* Al4Cr2O9 [P-3c1]: r²SCAN+U highest phonon frequency ω_max 820 cm⁻¹, average phonon frequency ⟨ω⟩ 474 cm⁻¹, TD derived from the average phonon frequency 910 K, max. phononic bandgap width 0 cm⁻¹, vibrational zero-point energy 88.2 meV/atom, specific heat at constant volume at 298 K 0.688 J g⁻¹ K⁻¹
* CrNbS5 [P21/m], T = 300 K: r²SCAN+rVV10 median group velocity of heat-carrying phonons along the direction of highest thermal conductivity 2.3 km s⁻¹, median τ of heat-carrying phonons along the κ_max direction 12 ps
* aluminum antimonate (AlSbO4) [I41md]: r²SCAN √⟨u_c²⟩ of Al at 298 K 0.051 Å, root-mean-square displacement of aluminum perpendicular to the c axis at 298 K 0.061 Å, √⟨u_c²⟩ of Sb at 298 K 0.043 Å, root-mean-square displacement of antimony perpendicular to the c axis at 298 K 0.049 Å, √⟨u_c²⟩ of O at 298 K 0.057 Å, root-mean-square displacement of oxygen perpendicular to the c axis at 298 K 0.068 Å
* EuDy2S4 [Pnma]: r²SCAN average phonon frequency ⟨ω⟩ 172 cm⁻¹, TD derived from the average phonon frequency 330 K, max. phononic bandgap width 38 cm⁻¹, vibrational zero-point energy 32.0 meV/atom, specific heat at constant volume at 298 K 0.269 J g⁻¹ K⁻¹